Simulation summary

compound  symmetry  functional  DMC correction to the cohesive energy [eV atom⁻¹]
C<sub>2</sub>H<sub>6</sub>TeSBr<sub>4</sub>  P-1  diffusion Monte Carlo on cohesion (with LDA's fixed nodes, against r2SCAN+rVV10)  -0.05
wurtzite AlN  P6<sub>3</sub>mc  diffusion Monte Carlo on cohesion (with LDA's fixed nodes, against r2SCAN+rVV10)  -0.15
Ba3P14  P21/c  diffusion Monte Carlo on cohesion (with LDA's fixed nodes, against r2SCAN)  -0.11